Computed values

When YMg5Ni (Cmcm, #63) is calculated with DFT (r2SCAN), the states at the Fermi level per eV per atom of its element (Y 4d) is 0.97 and the states at the Fermi level per eV per atom of its element (Ni 3d) is 0.45.

When Ca2InSn (Fm-3m, #225) is calculated with DFT (r2SCAN), the states at the Fermi level per eV per atom of its element (Ca 3d) is 0.33, the states at the Fermi level per eV per atom of its element (In 5s) is 0.041, the states at the Fermi level per eV per atom of its element (In 5p) is 0.89, the states at the Fermi level per eV per atom of its element (Sn 5s) is 0.097 and the states at the Fermi level per eV per atom of its element (Sn 5p) is 0.29.

When Fe2RhPt6 (C2/m) is calculated with DFT (r2SCAN), the states at the Fermi level per eV per atom of its element (Fe 3d) is 0.47, the states at the Fermi level per eV per atom of its element (Rh 4d) is 1.33 and the states at the Fermi level per eV per atom of its element (Pt 5d) is 0.61.

We ran DFT (r2SCAN) on Zr2Ni2Sn (P4/mbm, #127) and found that its states at the Fermi level per eV per atom of its element (Zr 4d) is 0.58, its states at the Fermi level per eV per atom of its element (Ni 3d) is 0.29, its states at the Fermi level per eV per atom of its element (Sn 5s) is 0.020 and its states at the Fermi level per eV per atom of its element (Sn 5p) is 0.19.

We ran DFT (r2SCAN) on Nb4AuSnC2 (P-6m2, #187) and found that its states at the Fermi level per eV per atom of its element (Nb 4d) is 0.66, its states at the Fermi level per eV per atom of its element (Au 5d) is 0.16, its states at the Fermi level per eV per atom of its element (Sn 5s) is 0.093, its states at the Fermi level per eV per atom of its element (Sn 5p) is 0.30 and its states at the Fermi level per eV per atom of its element (C 2p) is 0.11.

We ran DFT (r2SCAN) on V6MoRu5 (Cmmm, #65) and found that its states at the Fermi level per eV per atom of its element (V 3d) is 1.26, its states at the Fermi level per eV per atom of its element (Mo 4d) is 0.22 and its states at the Fermi level per eV per atom of its element (Ru 4d) is 0.50.

When BaInSi (P63/mmc, #194) is calculated with DFT (r2SCAN), the states at the Fermi level per eV per atom of its element (Ba 5d) is 0.74, the states at the Fermi level per eV per atom of its element (In 5s) is 0.025, the states at the Fermi level per eV per atom of its element (In 5p) is 0.32 and the states at the Fermi level per eV per atom of its element (Si 3p) is 0.26.

When Lu5Ir3 (P63/mcm, #193) is calculated with DFT (r2SCAN), the states at the Fermi level per eV per atom of its element (Lu 5d) is 0.46, the states at the Fermi level per eV per atom of its element (Lu 4f) is 0.003 and the states at the Fermi level per eV per atom of its element (Ir 5d) is 0.20.

When Ba2BiSb2 (Immm, #71) is calculated with r2SCAN+rVV10, the states at the Fermi level per eV per atom of its element (Ba 5d) is 0.21, the states at the Fermi level per eV per atom of its element (Bi 6s) is 0.031, the states at the Fermi level per eV per atom of its element (Bi 6p) is 0.58, the states at the Fermi level per eV per atom of its element (Sb 5s) is 0.060 and the states at the Fermi level per eV per atom of its element (Sb 5p) is 0.45.

When Y2TaRu3 (Cmmm, #65) is calculated with DFT (r2SCAN), the states at the Fermi level per eV per atom of its element (Y 4d) is 0.16, the states at the Fermi level per eV per atom of its element (Ta 5d) is 0.17 and the states at the Fermi level per eV per atom of its element (Ru 4d) is 0.25.

When Ca3Fe2O7 (Cmc21, #36) is calculated with r2SCAN+U, the states at the Fermi level per eV per atom of its element (Ca 3d) is 0.007, the states at the Fermi level per eV per atom of its element (Fe 3d) is 0.13 and the states at the Fermi level per eV per atom of its element (O 2p) is 0.12.

We ran DFT (r2SCAN) on Mg2NbRh3 (P4/mmm, #123) and found that its states at the Fermi level per eV per atom of its element (Nb 4d) is 0.66 and its states at the Fermi level per eV per atom of its element (Rh 4d) is 0.31.

We ran DFT (r2SCAN) on ScZr2Ru (Imm2) and found that its states at the Fermi level per eV per atom of its element (Sc 3d) is 0.54, its states at the Fermi level per eV per atom of its element (Zr 4d) is 0.70 and its states at the Fermi level per eV per atom of its element (Ru 4d) is 0.21.

When Sm2Co17H3 (R-3m) is calculated with DFT (r2SCAN), the states at the Fermi level per eV per atom of its element (Sm 5d) is 0.36, the states at the Fermi level per eV per atom of its element (Co 3d) is 0.81 and the states at the Fermi level per eV per atom of its element (H 1s) is 0.067.

We ran DFT (r2SCAN) on HfTaN2 (Pbcm, #57) and found that its states at the Fermi level per eV per atom of its element (Hf 5d) is 0.39, its states at the Fermi level per eV per atom of its element (Ta 5d) is 0.51 and its states at the Fermi level per eV per atom of its element (N 2p) is 0.079.

We ran DFT (r2SCAN) on Ho4Ni2InGe4 (C2/m, #12) and found that its states at the Fermi level per eV per atom of its element (Ho 5d) is 0.34, its states at the Fermi level per eV per atom of its element (Ni 3d) is 0.39, its states at the Fermi level per eV per atom of its element (In 5s) is 0.013, its states at the Fermi level per eV per atom of its element (In 5p) is 0.15, its states at the Fermi level per eV per atom of its element (Ge 4s) is 0.012 and its states at the Fermi level per eV per atom of its element (Ge 4p) is 0.16.